Q: What does r2SCAN molecular dynamics give for the recoil ejection of Ir from the surface of clean (111) surface of iridium (12.25 eV recoil of the topmost Ir atom (9 Ir-Ir bonds to the surface) at 25° to the outward normal, random open azimuth, 0.76 nm² supercell, 0 K, one trajectory)?
A: The normal component of the Ir kinetic energy after 162.77 fs is 1.15 eV, the normal component of the Ir kinetic energy after 217.99 fs is 0.49 eV and the normal component of the Ir kinetic energy after 305.66 fs is 0.23 eV.